Formula; Symmetry; Case; Functional; Remark; Result
α-cristobalite SiO2(101) with 4.9 single silanols per nm²; -; reaction O-H* + Al(OMe)3 → O-Al(OMe)2* + MeOH (first ligand exchange), 1.63 nm² cell; HSE06-D3(BJ)//r²SCAN+rVV10; -; "calculated thin-slab band gap including surface states before the reaction 7.75 eV; vacuum-referenced highest occupied level of the unreacted slab -9.19 eV; vacuum-referenced LUMO level of the slab prior to the reaction -1.44 eV; calculated thin-slab band gap including surface states at the transition state 6.32 eV; calculated post-reaction bandgap of the thin slab with surface states included and any volatile product desorbed 6.45 eV; highest occupied level of the slab relative to the vacuum level after the reaction and removal of any gaseous product -7.80 eV"
isolated-molecule dissociation ZrCl3(hmds) → ZrCl3 + hmds; -; hmds: bis(trimethylsilyl)amido; ωB97M-V//ωB97X-D3(BJ); not checked against measurements; dissociation energy at 0 K 4.63 eV
wurtzite AlN; P63mc; Hf on Al's site, net spin 0 μB at charge +1 and 1 μB at charge 0; HSE06; such values missed their lab check; emission bandwidth at 0 K for hole capture by a center of charge 0 0.57 eV
reaction Si2H6* → 2 SiH3* on Ru/Si-terminated CsCl-type RuSi(110) precovered with 6.2 CO per nm²; -; A = 0.97 nm²; rev-vdW-DF2; -; "Si···Si distance in the TS, breaking bond 3.11 Å; ν‡ (magnitude of the imaginary frequency, fixed slab) 57 cm⁻¹; q_Bader(ads) at the TS 0.27 e; zero-point energy correction to the forward activation energy -0.01 eV"
the gas-phase dissociative electron attachment e⁻ + W(vtms)(CO)4 → W(vtms)(CO)3⁻ (rearranged) + CO; -; vtms: vinyltrimethylsilane; PBE0-D3(BJ)//ωB97X-D3(BJ); not checked against measurements; 0 K thermochemical threshold energy 0.08 eV
reaction Zr(CH3O)(MeCp)2* → Zr(CH3O)(MeCp)* + (MeCp)* on Al-terminated D023-ZrAl3(110); -; -; r²SCAN+rVV10//rev-vdW-DF2; this method puts whole depositions too far uphill; energy change of the surface reaction, each species adsorbed on its own -0.30 eV
amorphous indium-gallium oxide (1:2 In:Ga); -; "O atom (bonded to 1 In and 3 Ga; 2.72 Å from the defect) at an O vacancy holding two H (charge 0; as two H on metals; the missing O was bonded to 2 In and 1 Ga; nearest metals Ga at 1.9 Å, Ga at 2.7 Å, In at 2.9 Å, Ga at 3.2 Å and In at 3.3 Å)"; r²SCAN; "such values missed their lab check; a learned potential made the glass"; "C_Q(¹⁷O) 2.84 MHz; asymmetry parameter η of the electric field gradient tensor 0.56"
(001)-oriented fluorinated monoclinic HfO2 with 7.6 bridging F per nm², then modified by 0.9 exchanges per nm² of O for 2 F; -; recoil ejection of HfF from the surface, outward normal recoil of the entire HfF group, E = 16.03 eV (3 Hf-O + 3 Hf-F bonds to the substrate, Hf depth 1.70 Å from the topmost atom), 1.06 nm² lateral cell, 0 K, 1 trajectory, ejected fragment = kicked atoms + ligands carried along − any that split off; r²SCAN molecular dynamics; may be off, as the trajectory didn't conserve energy well; "restoring force on the departing fragment at 140.45 fs -0.36 eV/Å; restoring force on the departing fragment at 171.56 fs -0.04 eV/Å; restoring force on the departing fragment at 201.56 fs 0.05 eV/Å; restoring force on the departing fragment at 231.56 fs 0.22 eV/Å; restoring force on the departing fragment at 266.17 fs 1.84 eV/Å; restoring force on the departing fragment at 303.17 fs 0.32 eV/Å"